Crystal, Symmetry, System, Method, Theoretical smallest direct gap [eV]
ordered AlP0.25As0.25Sb0.5, No. 82, -, HSE06, 1.832
ordered Sc0.25In0.25Ga0.5N, No. 12, -, HSE06, 3.066
double perovskite NbScBa2O6, -, -, DD-RSH-CAM, 5.373
Hg2CdS3, No. 44, using the MgHg2S3 cell parameters, HISS, 1.410